HfZr3S6Se2 (space group P2/m, no. 10), Ta(Zr) defect (site 3 of 3), 1 in 6; r2SCAN+D3(BJ) (remark: doubtful: the moment doesn't fit the electron count, so bands are partly filled on this k-mesh); M_tot per cell: 0.557 μ_B; maximum site-projected spin moment: 0.246 μ_B
ScCo (space group Pm-3m, no. 221), Hf(Sc) defect, 1 in 16; PBEsol (remark: doubtful: the moment doesn't fit the electron count, so bands are partly filled on this k-mesh); M_tot per cell: 3.219 μ_B; maximum site-projected spin moment: 0.343 μ_B
rhombohedral perovskite lanthanum aluminate, Ta(Al) defect, 1 in 8; r2SCAN+rVV10; M_tot per cell: 2 μ_B
wurtzite magnesium selenide, Zr(Mg) defect, 1 in 36; PBEsol (remark: doubtful: the moment doesn't fit the electron count, so bands are partly filled on this k-mesh); M_tot per cell: 1.75 μ_B; maximum site-projected spin moment: 0.946 μ_B
CsUZrTe5 (space group Pmma, no. 51), neutral V(U) defect, 32-atom cell; PBEsol (remark: doubtful); M_tot per cell: 3.442 μ_B
Mg2NiO4 (space group Imma), Au substituting for Ni, 1 in 8; PBEsol+U; M_tot per cell: 1 μ_B; maximum site-projected spin moment: 0.883 μ_B
Sr6ZrO8 (space group Fm-3m), P substituting for O (6-fold site), 12.5% P; BLYP; M_tot per cell: 1 μ_B; maximum site-projected spin moment: 0.663 μ_B
stannite-type Cu2ZnSiTe4, Zr(Cu) defect, 1 in 10; SOGGA (remark: doubtful); M_tot per cell: 0.239 μ_B; maximum site-projected spin moment: 0.063 μ_B
Hf3ZrS7Se (space group Pm, no. 6), neutral V(S) defect (site 1 of 7), 24-atom cell; rVV10 (remark: doubtful); M_tot per cell: 0.262 μ_B; maximum site-projected spin moment: 0.035 μ_B
WFePd6 (space group P4/mmm), Ni substituting for Fe, 1 in 4; HSEsol; M_tot per cell: 14.46 μ_B; maximum site-projected spin moment: 3.697 μ_B
CuAlF6 (space group R-3, no. 148), neutral H(i) defect, 32-atom cell; r2SCAN+D3(BJ); M_tot per cell: 7 μ_B; maximum site-projected spin moment: 1.198 μ_B
CaMgF4 (space group C2/c), neutral Cu interstitial, 24-atom cell; r2SCAN; M_tot per cell: 1 μ_B; maximum site-projected spin moment: 0.146 μ_B
CaPd3S4 (space group Pm-3n, no. 223), P(S) defect, 1 in 16; r2SCAN; M_tot per cell: 0.926 μ_B; maximum site-projected spin moment: 0.352 μ_B
copper cobalt tin selenide (space group I-42m, no. 121), vanadium replacing Sn, 1 in 4; r2SCAN (remark: doubtful: the moment doesn't fit the electron count, so bands are partly filled on this k-mesh); M_tot per cell: 1.207 μ_B; maximum site-projected spin moment: 2.333 μ_B
In3AlAs3Sb (space group Pmm2), neutral Al-on-Sb antisite, 32-atom cell; r2SCAN+D4 (remark: doubtful: the moment doesn't fit the electron count, so bands are partly filled on this k-mesh); M_tot per cell: 1.51 μ_B; maximum site-projected spin moment: 0.233 μ_B
selenium disulfide (space group P1, no. 1), I(S) defect (site 1 of 4), 6.25% I; rVV10; M_tot per cell: 1 μ_B; maximum site-projected spin moment: 0.301 μ_B
Ag2ZnSnS3Te (space group P1, no. 1), I(Te) defect, 1 in 5; WC (remark: doubtful); M_tot per cell: 0.245 μ_B; maximum site-projected spin moment: 0.062 μ_B
manganese(II) fluorosulfate (space group P-3, no. 147), neutral Mn(S) defect, 33-atom cell; GAM; M_tot per cell: 16 μ_B; maximum site-projected spin moment: 4.412 μ_B
Cd2SSe (space group P-4m2, no. 115), P(Se) defect, 1 in 8; PBEsol (remark: doubtful); M_tot per cell: 0.333 μ_B; maximum site-projected spin moment: 0.105 μ_B
Co3NiAl3 (space group R3m, no. 160), Ru(Co) defect (site 1 of 3), 16.7% Ru; r2SCAN (remark: doubtful); M_tot per cell: 8.537 μ_B
TeSO4 (space group Cc), N substituting for O (site 2 of 4), 1 in 16; r2SCAN; M_tot per cell: 1 μ_B; maximum site-projected spin moment: 0.184 μ_B
trigonal GST-147, W(Sb) defect (site 2 of 2), 1 in 16; PBEsol; M_tot per cell: 3 μ_B; maximum site-projected spin moment: 2.360 μ_B
orthorhombic ZnSiN2 (space group Pna21), Ni substituting for Si, 1 in 8; r2SCAN; M_tot per cell: 2 μ_B; maximum site-projected spin moment: 1.263 μ_B
LiMnSb (space group P4/nmm, no. 129), S(Sb) defect, 1 in 8; HSE06 (remark: doubtful); M_tot per cell: 0.000 μ_B; maximum site-projected spin moment: 4.352 μ_B